Calculated properties

With LDA, we obtain for yttrium tungsten nitride (YWN₃) (space group Pm, no. 6) (+2.4% biaxial strain in the (001) plane) a calculated band gap of 1.10 eV.
Calculations on Ag₂SiS₃ (space group Cc, no. 9) (-3% uniaxial strain along [010], other dimensions held) with HSE06 yield a calculated band gap of 2.56 eV.
Calculations on intermetallic LaYAuZn (space group P4mm, no. 99) with N12 yield a calculated band gap of 0.00 eV.
With LDA, we obtain for lithium sodium hafnium telluride (Li₂Na₂HfTe₄) (space group C222, no. 21) a calculated band gap of 2.43 eV.
With GW (G0W0 from r2SCAN), we obtain for Au3NbSe2Te2 (space group Cmm2) (on the lattice of Ag3NbSe2Te2) a calculated band gap of 1.21 eV.
With HISS, we obtain for La4Cu3Ge (space group Pmm2) (+0.8% biaxial strain in the (001) plane) a calculated band gap of 0.00 eV.
Calculations on CuHfSiP (space group P4/nmm, no. 129) with HSE06 yield a calculated band gap of 0.00 eV.
Calculations on intermetallic Pt₂Au₃ (space group R-3m, no. 166) (+1% biaxial strain in the (0001) plane) with r2SCAN+rVV10 yield a calculated band gap of 0.00 eV.
With HSE06, we obtain for GeSi₆C (space group P3m1, no. 156) (+1.5% biaxial strain in the (0001) plane) a calculated band gap of 0.00 eV.
Calculations on Cu₂AuAgCa₂Si₄ (space group C222, no. 21) with HSE06 yield a calculated band gap of 0.00 eV.
With evGW@r2SCAN, we obtain for ordered AlP₀.₄Sb₀.₄As₀.₂ (space group P1, no. 1) a calculated band gap of 2.07 eV.
With HLE17, we obtain for hafnium tin oxide (HfSnO₄) (space group I-4m2, no. 119) a calculated band gap of 3.70 eV.